DFT results

At the HSE06 level, V on Si's site with added H near the interface of nitrided SiO2 on the polar faces of 4H-SiC (3.1 Å into 4H-SiC from interface 1, Si face (0001) of 4H-SiC against nitrided SiO<sub>2</sub>) (remark: one site in one model; this method missed its lab check) shows an isotropic 51V hyperfine parameter at the most spin-polarized atom in charge state -1 of -132.2 MHz.